DFT results

SmNiSb2 (space group #129), (001) facet
functional: the study of adsorption in HSE06+D4 (starting from r2SCAN's structures)
remark: on one of two sides that nearly tie
ΔE_H* (HSE06+D4): -0.18 eV
HSE06-D4 adsorption energy of H relative to that of Cl: 2.34 eV